DFT results

* beta-Si3N4, Si-site Ge next to N-site O, charge +1, on the N site with 3 Si at 1.73 Å, atom: O with 2 Si at 1.76 to 1.77 Å and 1 Ge at 1.93 Å, part of the defect: r2SCAN ΔSCF (remark: such values missed their lab check) O 1s core-level binding energy shift relative to substitutional O on the N site in charge state +1 -0.33 eV, initial-state O 1s binding-energy shift with respect to the O_N defect with charge +1 -0.20 eV, O 1s XPS shift due to final-state effects (referenced to oxygen substituting for nitrogen in the +1 charge state) -0.13 eV
* α-Al2O3, O-site C next to a H interstitial, charge +3, atom: O with 1 C at 1.47 Å and 3 Al at 1.85 to 2.23 Å, 1.5 Å from the defect: PBEsol ΔSCF on r2SCAN geometries (remark: such values missed their lab check) change in oxygen 1s binding energy from its perfect-crystal value 3.09 eV